{"formula": "Rh(CH2CHCH2)(ads) → Rh(CH2CHCH)(ads) + H(ads) on the Rh(100) surface", "xc": "rev-vdW-DF2", "C-H distance in the transition state (breaking bond) [Å]": 1.62, "magnitude of the transition state's imaginary frequency (rigid slab) [cm-1]": 776, "net Bader charge on the adsorbate in the transition state [e]": -0.09, "zero-point correction to the forward barrier [eV]": -0.11}
{"formula": "the reaction Mo(CH2CHCH2)Cp(CO)2* → Mo(cyclo[CCHCHCHCH])(CH2CHCH2)(CO)2* + H* on Mo(110) precovered with 4.6 O per nm²", "case": "1.75 nm² cell", "xc": "rev-vdW-DF2", "remark": "the barrier may be too high, as the path starts above the reactants' lowest state", "C-H distance in the transition state (breaking bond) [Å]": 1.49, "magnitude of the transition state's imaginary frequency (rigid slab) [cm-1]": 875, "net Bader charge on the adsorbate in the transition state [e]": -3.14, "zero-point correction to the forward barrier [eV]": -0.19}
{"formula": "the reaction (CH3)2NNH2* → CH3N(CH2)NH2* + H* on Ir(111) precovered with 1.9 (Cp) per nm²", "case": "1.61 nm² cell", "xc": "rev-vdW-DF2", "remark": "the layer has a lower arrangement that the search missed", "C-H distance in the transition state (breaking bond) [Å]": 1.50, "magnitude of the transition state's imaginary frequency (rigid slab) [cm-1]": 824, "net Bader charge on the adsorbate in the transition state [e]": 0.23, "zero-point correction to the forward barrier [eV]": -0.15}
{"formula": "reaction Ru(CH2CHCH2)2(cod)* → Ru(cyclo[CCH2CH2CHCHCH2CH2CH])(CH2CHCH2)2* + H* on Ru(0001) precovered with 7.5 CO per nm²", "case": "1.59 nm² cell, cod: 1,5-cyclooctadiene", "xc": "rev-vdW-DF2", "remark": "the barrier may be too high, as the path starts above the reactants' lowest state", "C-H distance in the transition state (breaking bond) [Å]": 1.69, "magnitude of the transition state's imaginary frequency (rigid slab) [cm-1]": 995, "net Bader charge on the adsorbate in the transition state [e]": 0.14, "zero-point correction to the forward barrier [eV]": -0.23}